Computed values

r2SCAN meta-GGA predicts that InTlSe2 in R3m has a N(E) within ~0.2 eV of EF of 0.098 states/eV per atom.

DFT (PBEsol) predicts that TaWTiRu in F-43m (using the TaWMoRu cell parameters) has a N(E) within ~0.2 eV of EF of 0.559 states/eV per atom and an average Fermi velocity of 4.628 10⁵ m/s.

DFT (PBEsol) gives BaAgSn in P-6m2 a N(E) within ~0.2 eV of EF of 0.393 states/eV per atom, an average Fermi velocity of 5.334 10⁵ m/s, a modulus of rigidity (Hill average) of 19.59 GPa, an E_Hill of 49.96 GPa, a single-crystal elastic constant C11 of 91.36 GPa and a single-crystal elastic constant C12 of 33.63 GPa.

DFT (PBEsol) predicts that LaNi2Si in Pmmn has a N(E) within ~0.2 eV of EF of 0.931 states/eV per atom.

HSE06 hybrid DFT gives Al2TaC3 in P-3m1 (using the Zr2TaC3 cell parameters) a N(E) within ~0.2 eV of EF of 0.213 states/eV per atom.

OFR2 predicts that Hf3Pt2Au in P4/mmm has a N(E) within ~0.2 eV of EF of 0.805 states/eV per atom.

r2SCAN+SOC gives ReRh2 in Cmcm (-2% (010) biaxial strain) a N(E) within ~0.2 eV of EF of 0.591 states/eV per atom, an E_strain of 24.31 meV/atom and a mean biaxial stress (tension positive) of -14.57 GPa.

r2SCAN+D3(BJ) predicts that germanium(IV) sulfide in P6_3/mmc has a N(E) within ~0.2 eV of EF of 0.380 states/eV per atom and a relative total energy (I-42d phase taken as zero) of 512.8 meV/atom.

HSE06 hybrid DFT predicts that MgTiAu2 in P6_3/mmc has a N(E) within ~0.2 eV of EF of 0.369 states/eV per atom.

r2SCAN meta-GGA gives MoRu5Si4 in P4/mmm (remark: doubtful) a N(E) within ~0.2 eV of EF of 0.229 states/eV per atom.

HISS predicts that V3B4 in Immm (+1% uniaxial strain parallel to [100]) has a N(E) within ~0.2 eV of EF of 0.265 states/eV per atom, an E_strain of 1.734 meV/atom and a uniaxial stress (tension positive) of 6.880 GPa.

vdW-DF-C09 gives Sr2Cu in Pnnm a N(E) within ~0.2 eV of EF of 0.598 states/eV per atom, a modulus of rigidity (Hill average) of 5.40 GPa, an E_Hill of 14.99 GPa, a Poisson's ratio (Voigt–Reuss–Hill average) of 0.388, an isotropic aggregate VP of 2.886 km/s and an aggregate shear-wave velocity VS of 1.234 km/s.

LDA+SOC gives MgSn in Pm-3m (on the lattice of InSn) a N(E) within ~0.2 eV of EF of 0.520 states/eV per atom.

r2SCAN meta-GGA predicts that BaMgAl3 in I-4m2 (+2% uniaxial strain parallel to [100]) has a N(E) within ~0.2 eV of EF of 0.357 states/eV per atom, an E_strain of 2.282 meV/atom and a uniaxial stress (tension positive) of 1.471 GPa.

DFT-LDA predicts that Fe2Ni2Al in R-3m has a N(E) within ~0.2 eV of EF of 1.042 states/eV per atom, a spin polarization near EF of -61.72 % and a maximum spin magnetic moment on a single atom of 2.617 μB.

LDA (VWN) gives CaLi2 in Fd-3m a N(E) within ~0.2 eV of EF of 0.844 states/eV per atom.

OFR2 predicts that Heusler Cu2ZnAl has a N(E) within ~0.2 eV of EF of 0.175 states/eV per atom and an average Fermi velocity of 13.91 10⁵ m/s.

HSE06 hybrid DFT gives Sc4SiGeS2 in I-4m2 (on the lattice of Y4SiGeS2) a N(E) within ~0.2 eV of EF of 0.061 states/eV per atom.

r2SCAN meta-GGA predicts that TaNbMo in Imma has a N(E) within ~0.2 eV of EF of 0.430 states/eV per atom, an unscreened plasma energy averaged over polarisation directions of 4.598 eV and a ρ × λ (directional average) of 14.60 10⁻¹⁶ Ω m².

HSE06 hybrid DFT predicts that η-AuSn4 in Ccce (-1.6% uniaxial strain parallel to [001]) has a N(E) within ~0.2 eV of EF of 0.379 states/eV per atom, an E_strain of 1.656 meV/atom and a uniaxial stress (tension positive) of -1.167 GPa.

r2SCAN-L predicts that WNi3 in Pm-3n has a N(E) within ~0.2 eV of EF of 0.270 states/eV per atom.

r2SCAN+SOC predicts that ordered Hf0.5Ti1.5P in I4mm has a N(E) within ~0.2 eV of EF of 0.502 states/eV per atom.

DFT-LDA gives rhombohedral nickel carbide (+1% uniaxial strain parallel to [11-20]) a N(E) within ~0.2 eV of EF of 0.648 states/eV per atom.

DFT-LDA predicts that BaPtZnGe2 in I-4m2 has a N(E) within ~0.2 eV of EF of 0.415 states/eV per atom.

r2SCAN+SOC gives RuAgZn2 in P4/mmm a N(E) within ~0.2 eV of EF of 0.370 states/eV per atom and an average Fermi velocity of 4.773 10⁵ m/s.

optB86b-vdW predicts that Au3Ag2Sn in R32 has a N(E) within ~0.2 eV of EF of 0.250 states/eV per atom.

HSE06 hybrid DFT predicts that V3Mo5 in P4/mmm (-1% biaxial strain in the (001) plane) has a N(E) within ~0.2 eV of EF of 0.444 states/eV per atom, an E_strain of 4.807 meV/atom and a mean biaxial stress (tension positive) of -5.610 GPa.

DFT (PBEsol) predicts that YZrAl4 in F-43m has a N(E) within ~0.2 eV of EF of 0.371 states/eV per atom, a modulus of rigidity (Hill average) of 82.40 GPa, an E_Hill of 194.4 GPa, a single-crystal elastic constant C11 of 221.5 GPa, a single-crystal elastic constant C12 of 40.85 GPa and a single-crystal elastic constant C44 of 77.49 GPa.

r2SCAN-L predicts that V3Mo in Fm-3m has a N(E) within ~0.2 eV of EF of 1.497 states/eV per atom and an average Fermi velocity of 3.968 10⁵ m/s.

AM05 gives RuNi2Si3 in P4/mmm (on the lattice of RuNi2Ga3) a N(E) within ~0.2 eV of EF of 0.310 states/eV per atom.

r2SCAN meta-GGA gives TaW4Nb in P-3m1 a N(E) within ~0.2 eV of EF of 0.427 states/eV per atom, an unscreened plasma energy averaged over polarisation directions of 7.171 eV, a bare in-plane plasma frequency ωp,ab of 7.220 eV, a ħω_p,c of 7.072 eV, a ρ × λ (directional average) of 8.972 10⁻¹⁶ Ω m² and a bulk resistivity × MFP, basal plane of 8.947 10⁻¹⁶ Ω m².

r2SCAN+rVV10 predicts that Sc3Ru2Ir in P4/mmm has a N(E) within ~0.2 eV of EF of 0.528 states/eV per atom.